## VFe2B4 in Immm, (001) surface, Fe-terminated, with B beneath
r²SCAN results
surface energy: 2.38 J/m²

## ruarsite (RuAsS) in P21/c, (001) surface, ending in As over S
r²SCAN results
surface energy: 1.26 J/m²

## CsCl-type LaAg in Pm-3m, (111) surface, terminated by half a plane of Ag, with La beneath
r²SCAN results
surface energy: 0.92 J/m²

## YCr4C4 in I4/m, (001) surface, YCr4C4-terminated, with YCr4C4 beneath
r²SCAN results
surface energy: 2.31 J/m²

## Sr4Ga(CN2)N3 in P21/c, (100) surface, N-terminated, with C beneath
r²SCAN results
surface energy: 0.77 J/m²

## YPtAl2 in Cmcm, (100) surface, ending in YPtAl2 over YPtAl2
r²SCAN results
surface energy: 1.70 J/m²

## Y3Pd2Si3 in Cmcm, (100) surface, Y3Pd2Si3-terminated, with Y3Pd2Si3 beneath
r²SCAN results
surface energy: 1.73 J/m²

## CaNbF6 in C2/m, (100) surface, ending in F over CaNbF4
r²SCAN results
surface energy: 0.26 J/m²

## SrMn2As2 in I4/mmm, (001) surface, terminated by half a plane of Sr, with As beneath
r²SCAN results
remark: The ionisation energy lies outside the usual range, so it may be wrong
surface energy: 0.62 J/m²

## CaCoTe2O8 in Cmmm, (010) surface, terminated by 2 O, with CaCoTe2O4 beneath
r2SCAN+U results
surface energy: 0.33 J/m²

## CdZnO2 in Pna21, (010) surface, O-terminated, with CdZn beneath
r²SCAN results
surface energy: 1.03 J/m²

## Zn4V2O9 in P21, (001) surface, terminated by 2 O (out of 3 O), with O, V, half a plane of V, O, ZnO, O (out of 3 O) and 2 O beneath
r²SCAN results
surface energy: 0.96 J/m²

## CaBiCuSe3 in P21/m, (100) surface, Cu-terminated, with Se beneath
r2SCAN+rVV10 results
surface energy: 0.59 J/m²

## Pr2Be2GeO7 in P-421m, (201) surface, terminated by 2 O, with O beneath
r²SCAN results
surface energy: 1.22 J/m²

## MoMn2P12 in C2/c, (10-1) surface, P-terminated, with 3 P beneath
r²SCAN results
surface energy: 1.18 J/m²

## Ge4Te3Se in P2/c, (001) surface, terminated by 2 Ge, with Te3Se beneath
r2SCAN+rVV10 results
surface energy: 0.40 J/m²